DFT results

Ir$_{7}$Zn (Fm$\bar{3}$m), neutral iridium-on-zinc antisite, 32-atom cell by DFT (r2SCAN) (remark: doubtful) => N(E) within ~0.4 eV of E$_{F}$ 0.803 states/eV per atom
V3W3Cr2, (010) film, about 8 Å thick ({110} on the underlying tetragonal axes), with Nb for the outermost V by EV93 => N(E) within ~0.2 eV of E$_{F}$ 0.828 states/eV per atom
YZrCu2Ga2 (P-6m2), (11-20) surface, 8.5 Å film by optB88-vdW => E$_{vac}$ − E$_{F}$ 3.89 eV
Pd5Sn (C2/m), (100) surface, 4.1 Å film by hybrid DFT (HSE06) => calculated band gap 0.00 eV
HfZr$_{2}$Ti$_{2}$N$_{5}$ (Immm), (010) facet, 8.9 Å film by DFT-PBEsol => E$_{vac}$ − E$_{F}$ 2.47 eV
ZnHgSSe (Cc) by MACE-MPA-0 (machine-learned potential) => arithmetic mean of the Voigt and Reuss shear moduli 19.38 GPa, Hill Young's modulus E$_{H}$ 51.72 GPa, highest Gamma-point phonon wavenumber of the calculated cell 268.6 cm-1, enthalpy of mixing ΔH$_{mix}$ from the I$\bar{4}$2d end members Hg$_{2}$SSe and Zn$_{2}$SSe 10.75 meV atom⁻¹, VRH Poisson's ratio 0.334, v$_{L}$ (polycrystal) 3.533 km/s
Sb$_{8}$Te$_{3}$ (C2/m) by rev-vdW-DF2 => N(E) within ~0.4 eV of E$_{F}$ 0.199 states/eV per atom
V$_{6}$IrNi (Pm$\bar{3}$), manganese on the nickel site, 1 in 4 by PET-OMat-S (machine-learned potential) => energy of substitution -0.16 eV
InAl2AsSb2 (Imm2) by hybrid DFT (HSE06) => calculated maximum bandgap in the neighbourhood of the Fermi energy 1.541 eV, calculated HOMO-LUMO gap 1.541 eV
MgPtPd$_{2}$ (P4/mmm) by mBEEF => N(E) within ~0.4 eV of E$_{F}$ 0.793 states/eV per atom
Sc$_{4}$Mo$_{4}$B$_{3}$C$_{3}$ (P$\bar{1}$) by OFR2 (remark: doubtful: it includes the strain energy of another functional's geometry) => enthalpy of formation -0.41 eV/atom
Ti$_{4}$Co$_{7}$Ge$_{6}$ (Im$\bar{3}$m), neutral cobalt-site vacancy (6-fold site), 34-atom cell by DFT-PBEsol => N(E) within ~0.4 eV of E$_{F}$ 0.816 states/eV per atom
In$_{6}$AlP$_{3}$As$_{4}$ (Cm), silicon on the arsenic site (site 4 of 4), 1 in 12 by DFT-PBEsol => N(E) within ~0.4 eV of E$_{F}$ 0.439 states/eV per atom
In4Se3S (P2/m) by PET-OMAD-S+D3(BJ) (machine-learned potential) (remark: without LO-TO splitting) => ω$_{max}$(Γ) 282 cm-1
Ti$_{4}$Mn$_{16}$AlGa$_{3}$ (P$\bar{4}$3m) by DFT (r2SCAN) (remark: doubtful: the cell and its end members may not have kept one structure) => enthalpy of mixing ΔH$_{mix}$ from the F$\bar{4}$3m end members TiMn$_{4}$Al and TiMn$_{4}$Ga -47.35 meV atom⁻¹
Hg$_{3}$S$_{2}$Te (Cc), (010) facet, 13.0 Å film by HSEsol => calculated band gap 0.97 eV
MnAu$_{8}$Cu$_{2}$, (110)-oriented slab, about 8 Å thick (on the ordered crystal's own axes), with Ag for the outermost Au by DFT (r2SCAN) => E$_{vac}$ − E$_{F}$ 4.47 eV
CaHf$_{4}$S$_{8}$ (R$\bar{3}$m), niobium on the hafnium site (site 1 of 2), 1 in 8 by DFT-PBEsol => a-axis length 7.073 angstrom, unit-cell edge length c 19.83 angstrom, average distance from the impurity site to the 6 nearest atoms 2.494 angstrom, ΔV$_{atom}$/V$_{atom}$ -1.296 %
hexagonal close-packed Ba, (0001) facet, 3.6 Å film by hybrid DFT (HSE06) => N(E) within ~0.2 eV of E$_{F}$ 3.340 states/eV per atom
Pd$_{3}$Te$_{2}$ (Ibam), (010) facet, 21.9 Å film by r2SCAN+SOC => E$_{vac}$ − E$_{F}$ 4.69 eV
NiWO$_{4}$ (P2/c), aluminum on the nickel site, 1 in 4 by AM05 (remark: not the ground state; doubtful: it includes the strain energy of another functional's geometry) => energy of substitution -5.21 eV
A15 Mo3Ge (Pm-3n), Sr substituting for Mo, 1 in 24 by hybrid DFT (HSE06) => energy of substitution 4.77 eV
V$_{7}$Mo$_{2}$ (C2/m), (100) facet, 4.5 Å film by hybrid DFT (HSE06) (remark: doubtful: it includes the strain energy of another functional's geometry) => γ$_{surf}$ 3.02 J/m²
NaLiO$_{2}$ (Cmcm) by DFT-PBEsol => average volume per atom 11.1 Å^3/atom
CsCuCdSe$_{2}$ (C2/m), neutral cesium-site vacancy, 30-atom cell, from the pure elements by r2SCAN+D4 (remark: doubtful: it includes the strain energy of another functional's geometry) => formation energy E$_{f}$ 3.46 eV
inverse perovskite Ba$_{3}$GeO (Pnma), (100) facet, 3.8 Å film by DFT-PBEsol => E$_{vac}$ − E$_{CBM}$ 2.15 eV
CsKS (P4/nmm), (100) facet, 12.6 Å film by r2SCAN+D3(BJ) => ionization potential 3.10 eV
BaTiF$_{6}$, (11$\bar{2}$0)-oriented slab, about 7 Å thick, with H for the outermost F by N12-SX => calculated direct band gap 4.345 eV
Ag3TiF7 (R3m), Bi substituting for Ti, 1 in 4 by DFT (r2SCAN) => energy of substitution 7.09 eV
Hf$_{2}$SSe$_{3}$ (P2$_{1}$/m) by GLLB-SC => directionally averaged hole effective mass (harmonic mean) 0.317 mₑ
Ir$_{3}$Si (I4/mcm) by DFT (r2SCAN) => N(E) within ~0.4 eV of E$_{F}$ 0.540 states/eV per atom
PtPdTe$_{4}$, (110)-oriented slab, about 12 Å thick (on the ordered crystal's own axes), with S for the outermost Te by DFT-PBEsol => mean nearest-neighbour (NN) spacing 2.568 angstrom, thickness excluding van der Waals radii 10.53 angstrom, nearest-neighbour distance from a substitution site to the rest of the slab 2.275 angstrom